Computed values

Formula  Space group  Theory  Result
YAg2O4  C2/c  r2SCAN shifted to the HSE06 gap  refractive index extrapolated to infinite wavelength 2.80; high-frequency dielectric constant ε∞ 7.83; refractive index at 589 nm 2.25; optical birefringence (λ → ∞) 0.245; Δn at 589 nm 1.432; E_onset (direct absorption, α = 1/μm) 1.71 eV
BaCoBr4  I4_1/amd  r2SCAN+U+rVV10  mean atomic volume 36.6 Å3/atom